{"compound": "Mg3HgSe4", "space_group": "Pmn21", "system": "Ag substituting for Hg, 1 in 4", "method": "HSE06", "calculated widest gap near the Fermi level [eV]": 1.996, "calculated gap between filled and empty levels [eV]": 0.333, "net spin moment of the cell [μB]": 1, "largest spin moment on one atom [μB]": 0.222}
{"compound": "AlAu", "space_group": "P-31m", "system": "Sn_{Al} center, 1 in every 18 substituted", "method": "HSE06", "remark": "doubtful: it includes the strain energy of another functional's geometry", "substitution energy [eV]": 1.13}